tetragonal PdCu₃K₄F₁₂ (space group P4₂/mmc) by r2SCAN+U => average Bader volume of K 18.2 Å³, average Bader volume of Cu 8.6 Å³, average Bader volume of Pd 13.8 Å³, average Bader volume of F 13.6 Å³